compound, space group, case, functional, result
PtHfSe2Te2, No. 6, "(100) biaxial strain, ε∥ = -4.5%, ε⊥ = 0", PBE+D3(BJ), ⟨dNN⟩ 2.614 Å; minimum first-shell coordination distance d_min of Pt 2.561 Å; maximum distance from Pt to its first-shell neighbors 2.809 Å
germanium telluride (GeTe), -, "ultrathin sheet, biaxial strain ε∥ = +2%", DFT-r2SCAN, ⟨dNN⟩ 2.712 Å; thickness d from the bottommost to the topmost atom 2.847 Å; minimum first-shell coordination distance d_min of Te 2.712 Å; maximum distance from Te to its first-shell neighbors 3.476 Å
SnZnCTe, No. 24, "(001) biaxial strain, ε∥ = +2%, ε⊥ = 0", DFT-PBE, ⟨dNN⟩ 2.335 Å; minimum first-shell coordination distance d_min of Sn 2.259 Å; maximum distance from Sn to its first-shell neighbors 2.259 Å
MoWSe4, -, "ultrathin sheet, with the lattice vectors of WMoS4", DFT-PBEsol, ⟨dNN⟩ 2.497 Å; thickness d from the bottommost to the topmost atom 3.437 Å; Se-site bond length averaged over the 3 nearest neighbours 2.499 Å
GaInN2, No. 156, "ε = +3% along [11-20], all other strain components zero", DFT-PBE, ⟨dNN⟩ 2.041 Å; minimum first-shell coordination distance d_min of Ga 1.959 Å; maximum distance from Ga to its first-shell neighbors 2.088 Å
Zn7CdS6Te2, No. 156, "(11-20) biaxial strain, ε∥ = +1.5%, ε⊥ = 0", DFT-PBEsol, ⟨dNN⟩ 2.389 Å; minimum first-shell coordination distance d_min of Zn 2.325 Å; maximum distance from Zn to its first-shell neighbors 2.655 Å
CuBr, P4/nmm, on the lattice of CuI, PBE+D3(BJ), ⟨dNN⟩ 2.530 Å; Br-site bond length averaged over the 4 nearest neighbours 2.530 Å
FeTeS, Pmn21, +6.75% shear strain between [001] and [100], DFT-PBEsol, ⟨dNN⟩ 2.328 Å; minimum first-shell coordination distance d_min of Te 2.446 Å; maximum distance from Te to its first-shell neighbors 2.593 Å
Nb2Ta3Hf2C7, No. 107, "(001) biaxial strain, ε∥ = +2%, ε⊥ = 0", DFT-PBEsol, ⟨dNN⟩ 2.224 Å; minimum first-shell coordination distance d_min of Hf 2.262 Å; maximum distance from Hf to its first-shell neighbors 2.288 Å
Ni4GeSi3, Pm, +2.25% shear strain between [001] and [100], DFT-PBE, ⟨dNN⟩ 2.304 Å; minimum first-shell coordination distance d_min of Si 2.274 Å; maximum distance from Si to its first-shell neighbors 2.762 Å
HfZr3O8, No. 115, "(001) biaxial strain, ε∥ = +2%, ε⊥ = 0", DFT-PBEsol, ⟨dNN⟩ 2.088 Å; minimum first-shell coordination distance d_min of Zr 2.091 Å; maximum distance from Zr to its first-shell neighbors 2.091 Å
Cs2ZnSeSO6, R-3m, "+1% biaxial strain in the (0001) plane, other dimensions held", DFT-PBEsol, ⟨dNN⟩ 1.958 Å; minimum first-shell coordination distance d_min of Cs 3.104 Å; maximum distance from Cs to its first-shell neighbors 3.779 Å
clinoenstatite (MgSiO3), P21/c, +2.25% shear strain between [010] and [001], DFT-PBE, ⟨dNN⟩ 1.709 Å; minimum first-shell coordination distance d_min of Mg 2.000 Å; maximum distance from Mg to its first-shell neighbors 2.557 Å
titanium dioxide (TiO2), No. 136, with the lattice vectors of SnO2, DFT-PBE, ⟨dNN⟩ 2.072 Å; Ti-site bond length averaged over the 6 nearest neighbours 2.090 Å
AsNbS4, No. 82, with the lattice vectors of SbNbS4, DFT-PBEsol, ⟨dNN⟩ 2.308 Å; As-site bond length averaged over the 4 nearest neighbours 2.400 Å
A15 AuTi3, -, "(001) biaxial strain, ε∥ = +1.6%, ε⊥ = 0", DFT-r2SCAN, ⟨dNN⟩ 2.637 Å; minimum first-shell coordination distance d_min of Ti 2.544 Å; maximum distance from Ti to its first-shell neighbors 3.159 Å
Nb3Hf2N5, No. 166, with the lattice vectors of Hf2Zr3N5, DFT-PBEsol, ⟨dNN⟩ 2.255 Å; Nb-site bond length averaged over the 6 nearest neighbours 2.275 Å
Pt2PdSe3, No. 36, with the lattice vectors of PdPt2Te3, DFT-PBE, ⟨dNN⟩ 2.532 Å; Se-site bond length averaged over the 6 nearest neighbours 2.868 Å
ZrSeS, P3m1, on the lattice of SnSeS, r2SCAN+D3(BJ), ⟨dNN⟩ 2.608 Å; Zr-site bond length averaged over the 6 nearest neighbours 2.630 Å
PtLa, No. 63, with the lattice vectors of LaAu, DFT-PBEsol, ⟨dNN⟩ 3.118 Å; Pt-site bond length averaged over the 9 nearest neighbours 3.141 Å
tantalum phosphide (TaP), No. 109, with the lattice vectors of TaAs, DFT-PBE, ⟨dNN⟩ 2.617 Å; P-site bond length averaged over the 6 nearest neighbours 2.631 Å
monoclinic AlNbO4, C2/m, "+1% uniaxial strain along [001], other dimensions held", DFT-PBEsol, ⟨dNN⟩ 1.868 Å; minimum first-shell coordination distance d_min of O 1.799 Å; maximum distance from O to its first-shell neighbors 2.189 Å
InAuCa2O4, No. 123, with the lattice vectors of Ca2AuGaO4, DFT-PBE, ⟨dNN⟩ 2.202 Å; In-site bond length averaged over the 4 nearest neighbours 2.075 Å
MnZnTe2, R3m, on the lattice of CoZnTe2, DFT-PBEsol, ⟨dNN⟩ 2.531 Å; Mn-site bond length averaged over the 4 nearest neighbours 2.540 Å
cubic barium titanate, No. 221, sheared by +2.25% between the [001] and [110] axes, DFT-PBEsol, ⟨dNN⟩ 2.153 Å; minimum first-shell coordination distance d_min of O 1.992 Å; maximum distance from O to its first-shell neighbors 1.992 Å
yttrium(III) selenide (Y2Se3), No. 166, with the lattice vectors of Bi2Se3, PBE+D3(BJ), ⟨dNN⟩ 2.804 Å; Y-site bond length averaged over the 6 nearest neighbours 2.885 Å
TaNb5C6, P-6, "+2% biaxial strain in the (0001) plane, other dimensions held", DFT-r2SCAN, ⟨dNN⟩ 2.187 Å; minimum first-shell coordination distance d_min of Nb 2.163 Å; maximum distance from Nb to its first-shell neighbors 2.253 Å
H4NF, P63mc, "+1% biaxial strain in the (0001) plane, other dimensions held", DFT (LDA), ⟨dNN⟩ 1.150 Å; minimum first-shell coordination distance d_min of H 1.060 Å; maximum distance from H to its first-shell neighbors 1.061 Å
HfTi3O8, Cmmm, "+1% biaxial strain in the (001) plane, other dimensions held", DFT-PBEsol, ⟨dNN⟩ 1.964 Å; minimum first-shell coordination distance d_min of Ti 1.943 Å; maximum distance from Ti to its first-shell neighbors 2.040 Å
tetragonal thallium monosulfide, No. 140, with the lattice vectors of TlSe, DFT (LDA), ⟨dNN⟩ 2.767 Å; S-site bond length averaged over the 2 nearest neighbours 2.566 Å
Ba3AsPO8, R3m, "+4.5% uniaxial strain along [0001], other dimensions held", DFT-r2SCAN, ⟨dNN⟩ 1.884 Å; minimum first-shell coordination distance d_min of O 1.544 Å; maximum distance from O to its first-shell neighbors 1.708 Å
GdGa2AlO6, Cm, on the lattice of InGa2AlO6, DFT-PBE, ⟨dNN⟩ 1.893 Å; Gd-site bond length averaged over the 6 nearest neighbours 2.249 Å